Calculated properties

| Compound | System | Functional | Remark | Result |
|---|---|---|---|---|
| Cu(111): OC(O)C(O)O* → 2 CO$_{2}$* | - | rev-vdW-DF2 | not checked against measurements | reaction energy relative to isolated adsorbed species, without coadsorbate interactions -0.87 eV |
| bare (110) face of molybdenum | reaction Ru(EtCp)2 → C14H17Ru* + H* (by C-H scission; Ru(EtCp)2 = bis(ethylcyclopentadienyl)ruthenium) at a full inhibitor layer of aniline (bound by aniline → C6H6N* + ½ H2; 2.6 per nm²), 1.54 nm² cell | optB88-vdW//r2SCAN+rVV10 | not checked against measurements; a product has no bond to the surface, and might desorb; other bonds change too | reaction energy from the separated reactants to the adsorbed products 0.22 eV |
| amorphous HfO$_{2}$ with 6.7×10¹⁴ OH/cm² | reaction O-H* + Hf(NMe2)4 → O-Hf(NMe2)3* + HNMe2 (Hf(NMe2)4 = tetrakis(dimethylamido)hafnium) at a full inhibitor layer of pivalic acid (bound by tBuCOOH + OH* → C5H9O2* + H2O; 3.3 per nm²), 1.19 nm² cell | HSE06-D3(BJ)//r2SCAN+rVV10 | not checked against measurements; a surface atom is drawn up, over an unknown barrier; one patch of a glass that a learned potential made | reaction energy from the separated reactants to the adsorbed products 0.96 eV; overall reaction energy, separated reactants to separated products 0.97 eV |
| dissociation of adsorbed MoOI$_{4}$ into adsorbed MoI$_{4}$ and O on Mo/Si-terminated tetragonal MoSi$_{2}$(110) | - | RPBE//rev-vdW-DF2 | this method puts whole depositions too far uphill | reaction energy relative to isolated adsorbed species, without coadsorbate interactions -0.57 eV |